DFT (r2SCAN) run on magnesium germanide [P31m], lithium substitutional on magnesium (LiMg) (4-fold site), 1 in every 18 substituted finished: ΔE_sub = -0.3 eV
r2SCAN+SOC run on barium niobium oxide Ba2Nb5O9 [P4/mmm], hafnium substitutional on barium (HfBa), 1 in every 4 substituted finished: ΔE_sub = 5.2 eV
hybrid DFT (HSE06) run on Al3AsSb2 [Pm], magnesium substitutional on aluminum (MgAl) (site 4 of 6), 1 in every 12 substituted (remark: doubtful: it includes the strain energy of another functional's geometry) finished: ΔE_sub = 0.6 eV
r2SCAN+rVV10 run on Zr2InAl [I4/mmm], Cd substituting for Al, 1 in 8 finished: ΔE_sub = 0.5 eV
DFT (r2SCAN) run on hafnium aluminum germanide Hf2AlGe4 [P-4m2], zirconium substitutional on hafnium (ZrHf), 1 in every 8 substituted finished: ΔE_sub = -0.4 eV
PET-OMat-S (machine-learned potential) run on ScCu5 intermetallic [F-43m], titanium substitutional on scandium (TiSc), 1 in every 4 substituted finished: ΔE_sub = 0.8 eV
r2SCAN+SOC run on C15 TiCo2 [Fd-3m], lanthanum substitutional on titanium (LaTi), 1 in every 8 substituted finished: ΔE_sub = 1.9 eV
hybrid DFT (HSE06) run on L21 NbRu2Al, palladium substitutional on aluminum (PdAl), 1 in every 8 substituted finished: ΔE_sub = 4.0 eV
SevenNet-0 (machine-learned potential) run on HfTeH2 [R3m], iodine substitutional on tellurium (ITe), 1 in every 16 substituted finished: ΔE_sub = 0.2 eV
DFT (LDA) run on Pd [Fm-3m], Sb substituting for Pd, 1 in 27 finished: ΔE_sub = -2.1 eV
DFT-PBEsol run on titanium aluminum carbide Ti3AlC [Pm-3m], zirconium substitutional on titanium (ZrTi), 1 in every 24 substituted finished: ΔE_sub = 0.4 eV
MS1 run on calcium metagermanate perovskite [Pnma], arsenic substitutional on germanium (AsGe), 1 in every 8 substituted (remark: doubtful: it includes the strain energy of another functional's geometry) finished: ΔE_sub = 2.4 eV
hybrid DFT (HSE06) run on In2Ga2S3Te [Pm], mercury substitutional on indium (HgIn) (6-fold site), 1 in every 8 substituted (remark: doubtful: it includes the strain energy of another functional's geometry) finished: ΔE_sub = 1.0 eV
PET-OMAD-S (machine-learned potential) run on niobium tin sulfide NbSn3S8, zirconium substitutional on niobium (ZrNb) in a sheet, 1 in every 4 substituted finished: ΔE_sub = -1.8 eV
MACE-MPA-0+D3(BJ) (machine-learned potential) run on cadmium mercury zinc sulfide Cd2HgZn3S6 [P3m1], chlorine substitutional on sulfur (ClS) (next to 1 Hg and 3 Zn), 1 in every 18 substituted finished: ΔE_sub = 0.1 eV
PET-OMat-S (machine-learned potential) run on tritin tetroxide [P2_1/c], silicon substitutional on tin (SiSn) (3-fold site), 1 in every 12 substituted (remark: doubtful: it includes the strain energy of another functional's geometry) finished: ΔE_sub = -0.6 eV